First-principles data

HSE06 ΔSCF on r2SCAN+rVV10 geometries gives a surface Zr atom (bonded to 6 O, and to O of the adsorbate; 1.0 Å below the adsorbate-free surface's top heavy atom) beside the adsorbed product of the step O-H* + AlMe2(OiPr) → O-AlMe(OiPr)* + CH4 on hydroxylated monoclinic ZrO2(001) surface (7.5 bridging OH/nm²) (adsorption density 0.93 nm⁻²) (remark: its lab check passed, but had no case like this; its calibration, in a metal, may not carry over; the product may have lower forms; less sure for a transition metal in a compound) a Zr 3d5/2 BE (vs. E_vac of the adsorbate-free surface, one-point calibration to experiment) of 186.60 eV.